Calculated properties

Calculations on the (110) surface of MgGa2SiN4 (space group I-42m) with HSE06, as a correction to r2SCAN+rVV10 (remark: from the mean of two faces 0.9 eV apart) yield a HSE06 ionization potential of 6.62 eV and an EA (HSE06) of 2.21 eV.
With r2SCAN+rVV10, we obtain for KMgAs (space group P4/nmm) a calculated density of 2.91 g/cm^3, a decomposition energy (negative if stable) of -125 meV/atom and a cohesive energy per atom of 2.79 eV/atom.